Q: What does optB88-vdW give for trigonal BiFe2F9 [No. 150] (remark: not the ground state; doubtful: it includes the strain energy of another functional's geometry)?
A: The formation energy per atom is -2.48 eV atom⁻¹.

Q: What does r2SCAN give for Cd4Zn3S6Se [R3m]?
A: The atomic volume is 23.3 A^3/atom.

Task: estimate the HSE06 result for AlB2-type plutonium diboride (+3% uniaxial strain along [0001], other dimensions held) (remark: not the ground state).
Answer: net spin moment 1.57 Bohr magnetons per atom

Task: estimate the MACE-MPA-0 (machine-learned potential) result for tetragonal Fe2CoNi9 [No. 123].
Answer: atomic volume 11.1 A^3/atom

Q: What does MACE-MPA-0 (machine-learned potential) give for monoclinic BaHfBi2O8 [No. 12]?
A: The formation energy per atom is -1.88 eV atom⁻¹.

Q: What does r2SCAN give for zinc-blende Sn0.5Ge0.5?
A: The atomic volume is 28.8 A^3/atom.

Q: What does PBEsol give for rhombohedral MgMn2SiO6 [No. 146] (remark: not the ground state)?
A: The net spin moment is 0.80 Bohr magnetons per atom.

Task: estimate the r²SCAN+rVV10 result for trigonal FePb2C6As6 [No. 162].
Answer: mass per unit volume 5.313 g/cm³, mean nearest-neighbour distance 1.962 Å, unit cell dimension a 8.506 Å, length of lattice vector c 4.947 Å and average distance from the As site to its first coordination shell 1.835 Å

Task: estimate the LDA result for PdCo3 [P63/mmc] (spins parallel).
Answer: average DOS within approximately ±0.2 eV of the Fermi level 0.678 states/eV per atom, degree of spin polarisation around EF -59.25 % and largest local magnetic moment (spin contribution) 1.814 μ_B

Q: What does Stillinger-Weber (force field) give for trigonal ordered CdS0.25Se0.75 [No. 156]?
A: The K0 is 55 GPa.

Q: What does r²SCAN+D3(BJ) give for monoclinic Zr2TaS5Te [No. 8] (-1% biaxial strain in the (001) plane) (remark: doubtful)?
A: The average DOS within approximately ±0.2 eV of the Fermi level is 0.403 states/eV per atom.

Q: What does PET-OMat-S (machine-learned potential) give for trigonal IrSn4 [No. 152]?
A: The G_Hill is 31.58 GPa, the VRH Young's modulus is 82.64 GPa, the elastic stiffness coefficient c11 is 104.9 GPa, the elastic stiffness coefficient c12 is 52.48 GPa, the elastic stiffness coefficient c13 is 52.11 GPa and the elastic stiffness coefficient c33 is 125.4 GPa.